Simulation summary

At the HSE level, a (010) slab of Al₄GaP₃As₂ (Cm, monoclinic) (3.9-Å-thick slab) shows a γ_surf of 0.70 J m⁻².
At the PET-OMat-S (machine-learned potential) level, a (010) slab of Ta₂W₄Mo (Cm, monoclinic) (9.0-Å-thick slab) shows a γ_surf of 2.96 J m⁻².
At the GGA-PBEsol level, a (100) slab of CaLa₂Pt₂ (P4/mbm, tetragonal) (4.0-Å-thick slab) shows a γ_surf of 1.05 J m⁻².
At the GGA-PBEsol level, a (100) slab of LiAg₃Cl₄ (I4̄2m, tetragonal) (5.8-Å-thick slab) shows a γ_surf of 0.29 J m⁻².